compound & symmetry & case & functional & ⟨δ⟩ relative to Ir metal [mm/s] \\
\hline
V3CrIr4 & Cmmm & 193Ir Mössbauer spectrum & r²SCAN & 1.24 \\
tetragonal FeRh₃Ir₁₂ & P4/mmm, No. 123 & 193Ir Mössbauer resonance & r²SCAN & 0.27 \\
orthorhombic ScTaIr₂Sb₂ & Pmn2₁, No. 31 & 193Ir Mössbauer resonance & r²SCAN & 0.47 \\
La2Ir12P7 & P-6 & 193Ir Mössbauer spectrum & r²SCAN & -0.95 \\
ErIrSn & P-62m & 193Ir Mössbauer spectrum & r²SCAN & 0.69 \\
orthorhombic V₃Ir₂Pt & Imma, No. 74 & 193Ir Mössbauer resonance & r²SCAN & 1.29 \\
tetragonal Ti₄NiIr₃ & I4/mmm, No. 139 & 193Ir Mössbauer resonance & r²SCAN & 1.65 \\
ZrTi4Ir5 & P4/mmm & 193Ir Mössbauer spectrum & r²SCAN & 1.26 \\
tetragonal LaIr₂GaSn & P4/nmm, No. 129 & 193Ir Mössbauer resonance & r²SCAN & -0.03 \\
tetragonal La₂Ir₃CuSn₄ & P4̄m2, No. 115 & 193Ir Mössbauer resonance & r²SCAN & 0.10 \\
monoclinic Ca₂Rh₃Ir₃B₄ & P2/m, No. 10 & 193Ir Mössbauer resonance & r²SCAN & -0.06 \\
rhombohedral Y₃Ir₇Ga₂ & R3̄m, No. 166 & 193Ir Mössbauer resonance & r²SCAN & 0.67 \\